At the DFT-LDA level, rocksalt zirconium monophosphide (remark: doubtful: the k-mesh, or the interpolation on it, may be too coarse) shows a density of states within about 0.4 eV of the Fermi level of 0.472 states/eV per atom.
According to DFT (PBEsol), tetragonal Ni2ThP2 (P4/nmm) has a density of states within about 0.4 eV of the Fermi level of 0.424 states/eV per atom.
At the r2SCAN meta-GGA level, P substituting for O (next to 6 Mg) in Mg2ZnO3 (P-3m1) (1 in 27) shows a net spin moment of the cell of 1 μB and a largest spin moment on one atom of 0.350 μB.
According to vdW-DF-C09, half-Heusler SnAuSc(1 1 0) (4.5 Å film) has a calculated band gap of 0.41 eV.
At the DFT-LDA level, monoclinic gallium orthoniobate(1 0 0) (C2/m) (11.9 Å film) shows an ionization potential of 7.94 eV.
At the PBE+D3(BJ) level, a S atom occupying a N lattice site (SN) (site 3 of 4) in trigonal AlGa3N4 (P3m1) (1 in 16) (remark: doubtful: it includes the strain energy of another functional's geometry) shows a substitution energy of 2.65 eV.
According to DFT (PBEsol), the (100) surface of NaScZn4N4 (P2/m) (11.5 Å film) has an electron affinity of 2.89 eV.
At the DFT (PBE) level, In substituting for Ga (site 2 of 5) in Ga5AlN6 (Cm) (1 in 20) shows a substitution energy of 1.60 eV.
According to r2SCAN+rVV10, VNbO4 (Imm2) has a net moment of 0.33 μB per atom.
According to DFT (PBEsol), cubic Ca3SiN (Pm-3m) has a Poisson's ratio (Hill average) of 0.225, a longitudinal speed of sound in a polycrystal of 6.833 km/s, a transverse speed of sound in a polycrystal of 4.071 km/s and an elastic Debye temperature of 483.7 K.
At the DFT (PBEsol) level, zinc monoxide(10-10) (8.4 Å film) shows a surface energy of 0.99 J/m².
At the DFT-LDA level, the (110) surface of MnS (Fm-3m) (5.1 Å film) shows a net moment of 1.53 μB per atom.